IrCl(CO)<sub>2</sub>* fragmentation step giving IrCl(CO)* + CO* on an IrAl(110) slab with an Al/Ir mixed termination | harmonic transition-state theory on r2SCAN+rVV10//rev-vdW-DF2 (remark: the same calculation in rev-vdW-DF2 missed its lab check on barriers; the barrier may be too low, as DFT didn't follow the whole path) | log10 of the forward rate constant in s⁻¹ (200 °C): 11.8 | log10 of the forward rate constant in s⁻¹ (300 °C): 11.9 | log10 of the forward rate constant in s⁻¹ (400 °C): 12.0 | log10 of the backward rate constant in s⁻¹ (300 °C, per site at unit coverages): 5.1
Si<sub>0.5</sub>Ge<sub>0.5</sub> (100) (2x1, H termination, 1 H/dimer atom), reaction Si-H* + Hf(NEtMe)4 → Si-Hf(NEtMe)3* + HNEtMe (ligand exchange on a hydrogen-ended surface), 1.22 nm² cell | transition-state theory on r2SCAN+rVV10 (remark: not checked against measurements; a lower path may exist; one random arrangement of the alloy; the products lie above the transition state) | log10 of the rate constant of crossing the barrier in s⁻¹ (from the adsorbed state, 100 °C): 5.1 | log10 of the rate constant of crossing the barrier in s⁻¹ (from the adsorbed state, 200 °C): 6.7 | log10 of the rate constant of crossing the barrier in s⁻¹ (from the adsorbed state, 300 °C): 7.7 | log10 of the rate constant of crossing the barrier in s⁻¹ (from the adsorbed state, 400 °C): 8.5